Calculated properties

Q: What does PBEsol on r2SCAN geometries give for solute La atoms in Ni₂Si (space group Pnma, No. 62) (rich limits set by the pure elements or spontaneous vacancies, ignoring other compounds) (remark: the same calculation in r2SCAN missed its lab check; this route is in doubt)?
A: The equilibrium activation energy of diffusion by Ni vacancies, from its most stable site (Ni-rich) is 4.74 eV and the equilibrium activation energy of diffusion by Ni vacancies, from its most stable site (Si-rich) is 1.17 eV.